Calculated properties

Crystal & Symmetry & System & Functional & Result \\
\hline
ZrRhAs & F-43m & (110) face, d_slab = 4.3 Å & WC & ionization potential 3.79 eV \\
Y2C & - & film, in (10-11) orientation,, thickness: approx. 9 Å & DFT-PBEsol & work function 2.75 eV \\